First-principles data

According to RPBE, a (0001) slab of 4H hexagonal Ag (7.2 Å thick layer) has a mean density of states in a window of roughly ±0.2 eV centred on EF of 0.306 states/eV per atom.
According to WC, a (110) slab of CuSn4 intermetallic (Ccce) (11.1 Å thick layer) (remark: doubtful) has a mean density of states in a window of roughly ±0.2 eV centred on EF of 0.469 states/eV per atom.
At the RPBE level, a (010) slab of Nb2Se3 (niobium selenide) (P2_1/m) (6.9 Å thick layer) shows a mean density of states in a window of roughly ±0.2 eV centred on EF of 0.453 states/eV per atom.
According to DFT (PBE), a (10-10) slab of moncheite (PtTe2) (7.0 Å thick layer) has a mean density of states in a window of roughly ±0.2 eV centred on EF of 0.187 states/eV per atom.